Computed values

Formula	Symmetry	Theory	Result
Cs2BaP2O7	P21/c	r2SCAN	electrons per atom (filled shells, O 2p) 5.1; band centre from the valence band top (filled shells, O 2p) -2.26 eV
Ce4RuPt3	Pmm2, orthorhombic	r2SCAN	electrons per atom (filled shells, Pt 5d) 8.9; band centre from the Fermi level (filled shells, Pt 5d) -3.49 eV
PrPd2Al	Pnma	r2SCAN	electrons per atom (filled shells, Pr 5d) 2.1; band centre from the Fermi level (filled shells, Pr 5d) -2.49 eV; electrons per atom (filled shells, Pd 4d) 9.3; band centre from the Fermi level (filled shells, Pd 4d) -3.33 eV; electrons per atom (filled shells, Al 3p) 2.1; band centre from the Fermi level (filled shells, Al 3p) -2.70 eV
SrZrPd2Sb2	P-3m1, trigonal	r2SCAN	electrons per atom (filled shells, Sb 5p) 4.0; band centre from the Fermi level (filled shells, Sb 5p) -3.28 eV
SrMgAu	P-62m, hexagonal	r2SCAN	electrons per atom (filled shells, Au 5d) 9.9; band centre from the Fermi level (filled shells, Au 5d) -4.85 eV
La4Ni3RuSi4	P-4m2, tetragonal	r2SCAN	electrons per atom (filled shells, Ru 4d) 7.4; band centre from the Fermi level (filled shells, Ru 4d) -2.88 eV; electrons per atom (filled shells, Si 3p) 2.9; band centre from the Fermi level (filled shells, Si 3p) -3.07 eV
PrNi12B6	Cmc2_1, orthorhombic	r2SCAN	electrons per atom (filled shells, Pr 5d) 2.1; band centre from the Fermi level (filled shells, Pr 5d) -3.05 eV; electrons per atom (filled shells, Ni 3d) 8.8; band centre from the Fermi level (filled shells, Ni 3d) -2.41 eV; electrons per atom (filled shells, B 2p) 2.7; band centre from the Fermi level (filled shells, B 2p) -4.54 eV
Hf4MnIn3	P4/mmm, tetragonal	r2SCAN	electrons per atom (filled shells, Hf 5d) 3.1; band centre from the Fermi level (filled shells, Hf 5d) -1.81 eV; electrons per atom (filled shells, Mn 3d) 5.5; band centre from the Fermi level (filled shells, Mn 3d) -2.70 eV; electrons per atom (filled shells, In 5s) 1.0; band centre from the Fermi level (filled shells, In 5s) -6.32 eV